Calculated properties

| compound | symmetry | system | method | cell volume per atom [Å³ per atom] |
|---|---|---|---|---|
| Ta2NbC3 | P-6m2 | - | PET-OMat-S (machine-learned potential) | 13 |
| BeGdZn12 | Fm-3c | - | PBE+U | 15 |
| NbWS4 | P-6m2 | pressure: 1 GPa | GFN1-xTB (tight binding) | 16 |
| SiGeO4 | P1 | - | DFT-PBEsol | 16 |
| Na3AsP2H18 | P-3m1 | under biaxial strain of -0.75% in the (10-10) plane | DFT-PBE | 9 |
| RuCuAl2 | P4/mmm | under biaxial strain of -3% in the (100) plane | DFT-PBE | 13 |
| CdZnTe2 | R3m | under biaxial strain of -1.5% in the (0001) plane | bond-order (force field) | 30 |
| Ta3VO10 | Pm | - | DFT-PBEsol | 13 |
| Ti2IrPdSi4 | Pm | -0.75% uniaxial strain along [010] | DFT-PBE | 15 |
| PdAuSn2 | P-3m1 | - | DFT-PBEsol | 21 |
| GaAlO3 | R3c | - | DFT-PBE | 9 |
| CdNi2O4 | Fd-3m | under biaxial strain of +1.5% in the (110) plane | DFT-PBEsol | 11 |